Calculated properties

When Al3Ga3N2Sb4 [P3m1] is calculated with LDA, the formation energy is 0.1 eV atom⁻¹. When B5N2P2As [I-4m2] is calculated with MACE-MPA-0 (machine-learned potential), the bulk modulus K is 190 GPa. When HfS2SnTe2 [P3m1] (+2% uniaxial strain along [11-20]) is calculated with HSE06+D3(BJ), the D(E) averaged from about 0.2 eV below to about 0.2 eV above EF is 0.101 states/eV per atom, the strain energy is 1.966 meV/atom and the uniaxial normal stress (compression negative) is 1.475 GPa. We ran LDA on CuNi2Ru [P-6m2] (remark: doubtful: it includes the strain energy of another functional's geometry) and found that its formation energy is 0.1 eV atom⁻¹. We ran PBEsol on Ba2O6SnTi [Fm-3m] (remark: doubtful: the cell and its end members may not have kept one structure) and found that its ΔE_mix vs. Pm-3m BaSnO3 and Pm-3m BaTiO3 is -8.418 meV/atom. When Cs3RbSe2 [P-4m2] is calculated with HSE06, the calculated electronic band gap is 2.6 eV. When AsBiSr2Zn [Cmc21] is calculated with r2SCAN (remark: without LO-TO splitting), the highest phonon wavenumber at q = 0 (without LO–TO splitting) is 225 1/cm. When Cd4PdSr [P-6m2] is calculated with HSE06, the cell volume per atom is 24 Å3/atom. When CoGa2 [P4/mmm] (+2% biaxial strain in the (110) plane, other dimensions held) is calculated with PBEsol, the D(E) averaged from about 0.2 eV below to about 0.2 eV above EF is 0.565 states/eV per atom, the mean Fermi velocity ⟨vF⟩ is 5.123 10⁵ m/s, the orientationally averaged unscreened plasma frequency is 5.669 eV, the directionally averaged resistivity–mean free path product is 9.408 10⁻¹⁶ Ω m², the strain energy is 11.50 meV/atom and the average of the two in-plane principal stresses (tension taken as positive) is 6.010 GPa. We ran PBEsol on Au2Mg6Pd [P-3m1] and found that its bulk modulus K is 67 GPa. When Al2CoCu [Imm2] is calculated with MACE-MPA-0 (machine-learned potential) (remark: doubtful: it relaxed to a cell whose proportions differ from the given one's by over 8%; without LO-TO splitting), the highest phonon wavenumber at q = 0 (without LO–TO splitting) is 364 1/cm. We ran PBEsol on TaMo4 [I4/m] (remark: without LO-TO splitting) and found that its highest phonon wavenumber at q = 0 (without LO–TO splitting) is 264 1/cm.